First-principles data

According to HISS, Sr2AlTaO6 [P4/mmm] has a computed minimum direct band gap of 3.935 eV.